Computed values

monoclinic HfTaNb4N6 (Pm, monoclinic), P dopant on a N site (PN) (next to 1 Hf, 3 Nb and 2 Ta), site fraction 1/12
functional: DFT-PBEsol
ΔE_sub: 3.51 eV

cubic SrTiO3, Nb dopant on a Ti site (NbTi), site fraction 1/8
functional: SevenNet-l3i5 (machine-learned potential)
ΔE_sub: 1.60 eV

tetragonal Mg2PdAg (P4/mmm, tetragonal), Pb dopant on an Ag site (PbAg), site fraction 1/8
functional: DFT-PBEsol
remark: doubtful: it includes the strain energy of another functional's geometry
ΔE_sub: 0.52 eV

rock-salt HfN, Sn dopant on a Hf site (SnHf), site fraction 1/27
functional: DFT-PBEsol
remark: doubtful
ΔE_sub: 6.35 eV